According to RPBE, a single Mo adatom on Co(0001) with 0.25 ML Bi substituted into the top layer (remark: the added element's arrangement is assumed) has a shortest adatom–Co bond length at the saddle point of the hop with the lowest activation energy of 2.13 Å, a hTS of the easiest hop (zero at the clean surface's outermost atom) of 0.44 Å, a Bader charge at the saddle point for the most favorable hop of 0.31 e and a magnitude of the adatom's Hirshfeld magnetic moment (spin only) at the easiest hop's transition state of 0.49 μB.
At the DFT-PBEsol level, a single Cu adatom on Cu(100) with Co in a quarter of its top layer (remark: the added element's arrangement is assumed) shows an adatom–Co bond length (shortest) at the most stable site of 2.36 Å, a height above the topmost atom of the clean surface at the most stable adsorption site of 1.54 Å, a Bader charge at the most stable site of -0.03 e and an abs(ms) of the adatom from Hirshfeld partitioning, lowest-energy adsorption site of 0.04 μB.